First-principles data

ωB97M-V/SMD//B3LYP-D4 predicts that the wet chemical oxidation of the Ge-Si bond in SiGe (cluster model Ge(SiH3)2(OH)-SiH3) by aqueous H2O2 (multistep oxidation in 1 M etchant with 3 extra explicit solvent waters) (remark: this method missed its lab check) has an electronic energy of the fourth transition state relative to the separated reactants (Ge-O forms and O-O breaks) of 19.1 kJ/mol.

ωB97M-V/SMD//B3LYP-D4 predicts that SiF3–NHBH2 + H2O (aqueous Si–N cleavage assisted by H3PO4, SiBN cluster model) (3 extra explicit H2O, [etchant] = 1 M, associative pathway) (remark: this method missed its lab check) has an electronic energy of the fourth transition state relative to the separated reactants (Si-N breaks) of -35.2 kJ/mol and an electronic energy of the product complex relative to the separated reactants of -73.8 kJ/mol.